Computed values

According to DD-PBE0 on HSE06 geometries, the (Zn_Al–V_N) defect complex in wurtzite aluminium nitride (charge -1, spin 1/2, about Cs symmetry, nucleus: Al with 3 N at 1.88 to 1.91 Å, with the most spin) (remark: the isotropic part lacks core polarization) has a ²⁷Al Fermi contact coupling A_iso of 296 MHz and a ²⁷Al anisotropic hyperfine constant b (A∥ = a + 2b) of 18.9 MHz.
According to hybrid DFT (HSE06), the (Hf_Al–Hf_Al) defect complex in alpha-aluminum(III) oxide (R-3c) (charge +1, spin 1/2, about D3 symmetry, nucleus: Al with 6 O at 1.83 to 2.00 Å, 3.51 Å from the atom with the most spin, mean of 6 alike) (remark: the isotropic part lacks core polarization) has a ²⁷Al Fermi contact coupling A_iso of 2.14 MHz and a ²⁷Al anisotropic hyperfine constant b (A∥ = a + 2b) of 0.37 MHz.